Calculated properties

| Formula | Symmetry | Case | Functional | Remark | Result |
|---|---|---|---|---|---|
| O₄TiV | #14 | uniaxially strained by -1.6% along [100] | GGA-PBE | - | unit-cell edge length a 5.369 Å; unit cell dimension b 4.660 Å; length of lattice vector c 5.426 Å; ρ_calc 4.382 g/cc; mean NN distance 1.924 Å; d_min(O–first shell) 1.909 Å |
| AgLaO₆V₂ | #123 | - | PET-OMat-S (machine-learned potential) | - | atomic volume 12 Å³/atom |
| ordered Sc₀.₂In₀.₄Al₀.₄N | #160 | - | GGA-PBE | - | formation energy -0.8 eV atom⁻¹ |
| FeGaO₆Sb₂ | #146 | - | r²SCAN | - | maximum local spin moment 4.076 Bohr magnetons |
| FMnSbSr | #129 | ε_biax = +1.5% in the (001) plane | PET-OMat-S (machine-learned potential) | doubtful: it relaxed to a cell whose proportions differ from the given one's by over 8% | atomic volume 24 Å³/atom |
| Mg₂O₃Zn | #164 | uniaxially strained by -1.6% along [0001] | PET-OMat-S+D3(BJ) (machine-learned potential) | - | atomic volume 9 Å³/atom |
| Sc3Ti2N3O4 | I-4m2 | - | LDA | - | calculated minimum direct energy gap 0.339 eV |
| GeSi2O6 | C222 | +1% uniaxial strain along [100], other dimensions held | r²SCAN | doubtful | direction-averaged hole mass mh (harmonic mean) 2.795 m0 |